Computed values

Within r²SCAN+SOC, Ca2PtPd3Si4 (space group C222) is found to have an average DOS within approximately ±0.4 eV of the Fermi level of 0.409 states/eV per atom.
The Fe_Pd defect (site 2 of 3) in PtPd5 (space group P-6m2, #187) (1 in 45) was studied in r²SCAN+rVV10, where its average DOS within approximately ±0.4 eV of the Fermi level equals 1.429 states/eV per atom, its spin polarization ratio near the Fermi energy equals -31.26 %, its total spin moment ms of the cell equals 23.25 μB and its largest local magnetic moment (spin contribution) equals 3.648 μB.
Within PBEsol, Au substituting for Al in AlSb (space group F-43m) (1 in 27) (remark: doubtful: the moment doesn't fit the electron count, so bands are partly filled on this k-mesh) is found to have a total spin moment ms of the cell of 0.748 μB and a largest local magnetic moment (spin contribution) of 0.078 μB.
Within PBEsol, the V_Pd^0 defect (site 3 of 5) in RhPd12Ag3 (space group P4/mmm, #123) (32-atom cell) is found to have an average DOS within approximately ±0.4 eV of the Fermi level of 1.278 states/eV per atom, a total spin moment ms of the cell of 0.000 μB and a largest local magnetic moment (spin contribution) of 0.000 μB.
Ti2VC(11-20) (space group P6_3/mmc, #194) (4.4 Å film) was studied in AM05, where its average DOS within approximately ±0.2 eV of the Fermi level equals 0.863 states/eV per atom.
Within HSE06, Ba2SrFe2SnO9 (space group P-3m1) (remark: doubtful: the cell and its end members may not have kept one structure) is found to have a formation energy referenced to the P-3m1 phases of Sr3Fe2SnO9 and Ba3Fe2SnO9 of 1.695 meV per atom.
Within HSE06, Ti2Co (space group Fd-3m) is found to have an E_f of -0.08 eV atom⁻¹.
The Zn_Nb defect in L12 NbIr3 (1 in 8) was studied in r²SCAN+D3(BJ) (remark: doubtful), where its ΔE_sub equals 2.29 eV.
The Se_P defect (site 5 of 5) in Ba2P7I (space group P2_1/m, #11) (1 in 28) was studied in AM05, where its total spin moment ms of the cell equals 1 μB and its largest local magnetic moment (spin contribution) equals 0.314 μB.
The V_O^0 defect (next to 1 Ge and 2 Hf) in Hf2SnGeO8 (space group P2/m, #10) (24-atom cell, from the pure elements) was studied in r2SCAN, where its formation energy equals 5.32 eV.
Within PBEsol, VCr4Al(1 0 1) (space group P4/mmm, #123) (5.5 Å film) is found to have a net spin moment of 0.01 μ_B/atom.
Within N12, the Zr_Sc defect (site 1 of 2) in YSc3Sb4 (space group Cmmm, #65) (1 in 12) (remark: doubtful: it includes the strain energy of another functional's geometry) is found to have a ΔE_sub of 0.32 eV.